With hybrid DFT (HSE06), we obtain for interstitial H near the interface of SiO2 on the polar faces of 4H-SiC (model 3) (4.7 Å into the 4H-SiC from interface 2, the C face, (000-1), of 4H-SiC against SiO2, bonded to 1 C at charge +1, bonded to 3 Si at charge -1) (remark: one site in one model; a metastable level; this method missed its lab check) a Fermi level above the 4H-SiC VBM at which charge states +1 and 0 have equal formation energy of 2.37 eV, a +1/0 transition level below the CBM of 4H-SiC of 0.76 eV, a +1/0 trap level above the valence band edge of amorphous SiO₂ of 5.08 eV, an E_C − E_t (+1/0, a-SiO₂) of 2.40 eV, a Fermi level above the 4H-SiC VBM at which charge states 0 and -1 have equal formation energy of 1.31 eV and a 0/-1 transition level below the CBM of 4H-SiC of 1.83 eV.